Simulation summary

r2SCAN run on O segregated at the Σ5 (310)[001] symmetric tilt grain boundary in fcc Au, most stable site, one solute atom per 0.54 nm² finished: shortest O-Au distance from the solute = 2.16 Å, Bader charge of the O solute = -0.86 e, Voronoi volume of the O solute = 15.0 Å³